{"compound": "rhombohedral RhRbS₂", "space_group": "R3m", "method": "PET-MAD-S 1.6+D3(BJ) (machine-learned potential)", "Hill-averaged shear modulus GH [GPa]": 37.82, "Hill Young's modulus EH [GPa]": 96.41, "elastic constant C11 [GPa]": 130.3, "elastic constant C12 [GPa]": 52.78, "elastic constant C13 [GPa]": 40.87, "elastic constant C33 [GPa]": 114.8}
{"compound": "TaAl3", "space_group": "Pm-3m", "method": "PET-OMAD-S (machine-learned potential)", "Hill-averaged shear modulus GH [GPa]": 41.24, "Hill Young's modulus EH [GPa]": 111.1, "elastic constant C11 [GPa]": 146.4, "elastic constant C12 [GPa]": 108.4, "elastic constant C44 [GPa]": 68.76, "ν_VRH": 0.347}
{"compound": "tetragonal Cd₄MgSeS₄", "space_group": "I-4", "method": "PET-OMAD-S+D3(BJ) (machine-learned potential)", "Hill-averaged shear modulus GH [GPa]": 15.16, "Hill Young's modulus EH [GPa]": 42.02, "elastic constant C11 [GPa]": 77.83, "elastic constant C12 [GPa]": 51.07, "elastic constant C13 [GPa]": 56.08, "elastic constant C33 [GPa]": 71.73}
{"compound": "SnBiF5", "space_group": "C2/c", "method": "PBEsol", "Hill-averaged shear modulus GH [GPa]": 9.60, "Hill Young's modulus EH [GPa]": 25.43, "ν_VRH": 0.325, "longitudinal acoustic velocity (polycrystalline average) [km s⁻¹]": 2.759, "transverse elastic wave velocity in the polycrystal [km s⁻¹]": 1.407}
{"compound": "hexagonal cesium magnesium bromide", "space_group": "P6₃/mmc", "method": "PBEsol", "Hill-averaged shear modulus GH [GPa]": 5.31, "Hill Young's modulus EH [GPa]": 14.20, "elastic constant C11 [GPa]": 26.87, "elastic constant C12 [GPa]": 9.04, "elastic constant C13 [GPa]": 4.18}
{"compound": "orthorhombic Pd₅Ta", "space_group": "Cmmm", "method": "SevenNet-l3i5 (machine-learned potential)", "Hill-averaged shear modulus GH [GPa]": 52.14, "Hill Young's modulus EH [GPa]": 143.3, "ν_VRH": 0.374, "longitudinal acoustic velocity (polycrystalline average) [km s⁻¹]": 4.547, "transverse elastic wave velocity in the polycrystal [km s⁻¹]": 2.040, "Debye temperature from elastic constants [K]": 273.3}
{"compound": "Mg2Ge2PBi2As", "space_group": "C2", "method": "PBEsol", "Hill-averaged shear modulus GH [GPa]": 17.07, "Hill Young's modulus EH [GPa]": 45.35, "max. Γ phonon freq. (computed cell) [cm⁻¹]": 343.3, "mixing energy relative to Mg₂Ge₂PAs₃ and Mg₂Ge₂PBi₃ in the C2 structure [meV per atom]": 27.95, "ν_VRH": 0.329, "longitudinal acoustic velocity (polycrystalline average) [km s⁻¹]": 3.533}
{"compound": "MgIn2PbCl6", "space_group": "R3", "method": "PBEsol", "Hill-averaged shear modulus GH [GPa]": 6.24, "Hill Young's modulus EH [GPa]": 17.23, "elastic constant C11 [GPa]": 41.31, "elastic constant C12 [GPa]": 31.02, "elastic constant C13 [GPa]": 20.08}
{"compound": "monoclinic BaKBO₃", "space_group": "C2/m", "method": "SevenNet-0 (machine-learned potential)", "Hill-averaged shear modulus GH [GPa]": 21.76, "Hill Young's modulus EH [GPa]": 57.94, "ν_VRH": 0.331, "longitudinal acoustic velocity (polycrystalline average) [km s⁻¹]": 4.613, "transverse elastic wave velocity in the polycrystal [km s⁻¹]": 2.317, "Debye temperature from elastic constants [K]": 306.6}
{"compound": "Ca2ScNbO6", "space_group": "R-3", "method": "SevenNet-l3i5 (machine-learned potential)", "remark": "doubtful: the cell is unstable against strain in DFT", "Hill-averaged shear modulus GH [GPa]": 40.59, "Hill Young's modulus EH [GPa]": 111.4, "elastic constant C11 [GPa]": 274.7, "elastic constant C12 [GPa]": 121.5, "elastic constant C13 [GPa]": 81.69, "elastic constant C33 [GPa]": 207.9}
{"compound": "tetragonal HfLaMg₆", "space_group": "P4/mmm", "method": "PET-OMat-S (machine-learned potential)", "Hill-averaged shear modulus GH [GPa]": 25.96, "Hill Young's modulus EH [GPa]": 64.15, "elastic constant C11 [GPa]": 89.96, "elastic constant C12 [GPa]": 4.37, "elastic constant C13 [GPa]": 30.12, "elastic constant C33 [GPa]": 55.70}
{"compound": "cubic CrMgBa₂O₆", "space_group": "Fm-3m", "method": "PET-MAD-S 1.6 (machine-learned potential)", "Hill-averaged shear modulus GH [GPa]": 86.89, "Hill Young's modulus EH [GPa]": 215.1, "ν_VRH": 0.238, "longitudinal acoustic velocity (polycrystalline average) [km s⁻¹]": 6.510, "transverse elastic wave velocity in the polycrystal [km s⁻¹]": 3.818, "Debye temperature from elastic constants [K]": 543.7}
{"compound": "orthorhombic Al₃Ir₃ZrHf₂Mg₃", "space_group": "Imm2", "method": "PET-OMAD-S (machine-learned potential)", "Hill-averaged shear modulus GH [GPa]": 49.54, "Hill Young's modulus EH [GPa]": 133.3, "max. Γ phonon freq. (computed cell) [cm⁻¹]": 358.1, "mixing energy relative to MgZrIrAl and MgHfIrAl in the F-43m structure [meV per atom]": -0.933, "ν_VRH": 0.345, "longitudinal acoustic velocity (polycrystalline average) [km s⁻¹]": 4.578}
{"compound": "Rb4LiI5", "space_group": "R-3m", "method": "PBEsol", "Hill-averaged shear modulus GH [GPa]": 4.02, "Hill Young's modulus EH [GPa]": 10.89, "elastic constant C11 [GPa]": 14.65, "elastic constant C12 [GPa]": 10.73, "elastic constant C13 [GPa]": 10.76}
{"compound": "rhombohedral Mn₃Cd₅Se₄Te₄", "space_group": "R3m", "method": "MACE-MPA-0 (machine-learned potential)", "remark": "not the ground state", "Hill-averaged shear modulus GH [GPa]": 12.75, "Hill Young's modulus EH [GPa]": 34.45, "elastic constant C11 [GPa]": 61.03, "elastic constant C12 [GPa]": 30.91, "elastic constant C13 [GPa]": 25.13, "elastic constant C33 [GPa]": 62.58}
{"compound": "monoclinic PbSnSi₄C₂Ge₄", "space_group": "Cm", "method": "SevenNet-0 (machine-learned potential)", "Hill-averaged shear modulus GH [GPa]": 22.62, "Hill Young's modulus EH [GPa]": 60.97, "max. Γ phonon freq. (computed cell) [cm⁻¹]": 656.2, "mixing energy relative to SnSi₂CGe₂ and PbSi₂CGe₂ in the P3m1 structure [meV per atom]": -0.271, "ν_VRH": 0.348, "longitudinal acoustic velocity (polycrystalline average) [km s⁻¹]": 4.381}
{"compound": "monoclinic GaIn₃P₃Sb", "space_group": "Cm", "method": "MACE-MPA-0 (machine-learned potential)", "Hill-averaged shear modulus GH [GPa]": 25.07, "Hill Young's modulus EH [GPa]": 65.59, "ν_VRH": 0.308, "Vickers hardness (empirical model) [GPa]": 3.785, "longitudinal acoustic velocity (polycrystalline average) [km s⁻¹]": 4.343, "transverse elastic wave velocity in the polycrystal [km s⁻¹]": 2.286}
{"compound": "trigonal Bi₂BaO₆", "space_group": "P-31m", "method": "PBEsol", "Hill-averaged shear modulus GH [GPa]": 30.72, "Hill Young's modulus EH [GPa]": 81.08, "elastic constant C11 [GPa]": 153.9, "elastic constant C12 [GPa]": 83.91, "elastic constant C13 [GPa]": 44.62, "elastic constant C33 [GPa]": 79.61}
{"compound": "In2GaP2Sb", "space_group": "P3m1", "method": "PET-OMat-S (machine-learned potential)", "Hill-averaged shear modulus GH [GPa]": 23.85, "Hill Young's modulus EH [GPa]": 61.65, "elastic constant C11 [GPa]": 77.80, "elastic constant C12 [GPa]": 32.35, "elastic constant C13 [GPa]": 31.11, "elastic constant C33 [GPa]": 103.4}
{"compound": "Hf3TaC4", "space_group": "Pmmm", "method": "PET-OMAD-S (machine-learned potential)", "Hill-averaged shear modulus GH [GPa]": 172.8, "Hill Young's modulus EH [GPa]": 421.9, "ν_VRH": 0.221, "longitudinal acoustic velocity (polycrystalline average) [km s⁻¹]": 6.003, "transverse elastic wave velocity in the polycrystal [km s⁻¹]": 3.592, "Debye temperature from elastic constants [K]": 519.0}
{"compound": "cubic perovskite NbBaO₃", "space_group": "Pm-3m", "system": "at 10 GPa", "method": "PET-OMAD-S (machine-learned potential)", "Hill-averaged shear modulus GH [GPa]": 102.5, "Hill Young's modulus EH [GPa]": 266.8, "elastic constant C11 [GPa]": 419.5, "elastic constant C12 [GPa]": 125.6, "elastic constant C44 [GPa]": 80.32, "ν_VRH": 0.301}
{"compound": "monoclinic ZrHf₂Ca₃Sb₆", "space_group": "Cm", "method": "PET-MAD-S 1.6 (machine-learned potential)", "Hill-averaged shear modulus GH [GPa]": 31.74, "Hill Young's modulus EH [GPa]": 80.41, "max. Γ phonon freq. (computed cell) [cm⁻¹]": 193.0, "mixing energy relative to CaZrSb₂ and CaHfSb₂ in the R3m structure [meV per atom]": 0.319, "ν_VRH": 0.267, "longitudinal acoustic velocity (polycrystalline average) [km s⁻¹]": 3.968}
{"compound": "rhombohedral MgCaS₂", "space_group": "R-3m", "method": "PBEsol", "Hill-averaged shear modulus GH [GPa]": 43.97, "Hill Young's modulus EH [GPa]": 108.9, "elastic constant C11 [GPa]": 125.1, "elastic constant C12 [GPa]": 40.64, "elastic constant C13 [GPa]": 42.06}
{"compound": "cubic Pt₃AgYb₄Sb₄", "space_group": "P-43m", "method": "PBEsol", "Hill-averaged shear modulus GH [GPa]": 36.61, "Hill Young's modulus EH [GPa]": 96.34, "max. Γ phonon freq. (computed cell) [cm⁻¹]": 155.7, "mixing energy relative to YbPtSb and YbAgSb in the F-43m structure [meV per atom]": -6.833, "ν_VRH": 0.316, "longitudinal acoustic velocity (polycrystalline average) [km s⁻¹]": 3.511}
{"compound": "rhombohedral NbNaS₃", "space_group": "R-3", "method": "SevenNet-0+D3(BJ) (machine-learned potential)", "Hill-averaged shear modulus GH [GPa]": 9.51, "Hill Young's modulus EH [GPa]": 26.26, "elastic constant C11 [GPa]": 59.90, "elastic constant C12 [GPa]": 32.21, "elastic constant C13 [GPa]": 26.28, "elastic constant C33 [GPa]": 44.58}
{"compound": "tetragonal Fr₅HF₄", "space_group": "I4/m", "method": "PET-MAD-S 1.6 (machine-learned potential)", "Hill-averaged shear modulus GH [GPa]": 9.50, "Hill Young's modulus EH [GPa]": 25.00, "elastic constant C11 [GPa]": 36.04, "elastic constant C12 [GPa]": 15.47, "elastic constant C13 [GPa]": 14.84, "elastic constant C33 [GPa]": 42.07}
{"compound": "MgCd5Zn4Sn2", "space_group": "I4/mmm", "method": "PET-OMAD-S (machine-learned potential)", "Hill-averaged shear modulus GH [GPa]": 13.15, "Hill Young's modulus EH [GPa]": 36.79, "max. Γ phonon freq. (computed cell) [cm⁻¹]": 217.5, "ν_VRH": 0.399, "longitudinal acoustic velocity (polycrystalline average) [km s⁻¹]": 3.199, "transverse elastic wave velocity in the polycrystal [km s⁻¹]": 1.312}
{"compound": "K2CaTa2O7", "space_group": "I4/mmm", "method": "MACE-MPA-0 (machine-learned potential)", "Hill-averaged shear modulus GH [GPa]": 55.37, "Hill Young's modulus EH [GPa]": 140.2, "elastic constant C11 [GPa]": 261.9, "elastic constant C12 [GPa]": 48.51, "elastic constant C13 [GPa]": 46.30, "elastic constant C33 [GPa]": 135.0}
{"compound": "BiSb3SeTe5", "space_group": "Pm", "method": "rVV10", "Hill-averaged shear modulus GH [GPa]": 19.73, "Hill Young's modulus EH [GPa]": 49.56, "ν_VRH": 0.256}
{"compound": "orthorhombic Ti₃Sc", "space_group": "Cmcm", "method": "PET-OMat-S (machine-learned potential)", "Hill-averaged shear modulus GH [GPa]": 54.84, "Hill Young's modulus EH [GPa]": 135.3, "ν_VRH": 0.234, "longitudinal acoustic velocity (polycrystalline average) [km s⁻¹]": 6.164, "transverse elastic wave velocity in the polycrystal [km s⁻¹]": 3.634, "Debye temperature from elastic constants [K]": 450.5}
{"compound": "BaSr2FeO5", "space_group": "Immm", "method": "PBEsol", "remark": "doubtful", "Hill-averaged shear modulus GH [GPa]": 57.56, "Hill Young's modulus EH [GPa]": 147.5, "ν_VRH": 0.281, "longitudinal acoustic velocity (polycrystalline average) [km s⁻¹]": 5.682, "transverse elastic wave velocity in the polycrystal [km s⁻¹]": 3.134, "Debye temperature from elastic constants [K]": 430.2}
{"compound": "cubic Tl₂SiCl₆", "space_group": "Fm-3m", "method": "PET-OMat-S (machine-learned potential)", "Hill-averaged shear modulus GH [GPa]": 5.83, "Hill Young's modulus EH [GPa]": 15.31, "elastic constant C11 [GPa]": 19.61, "elastic constant C12 [GPa]": 10.74, "elastic constant C44 [GPa]": 6.99, "ν_VRH": 0.314}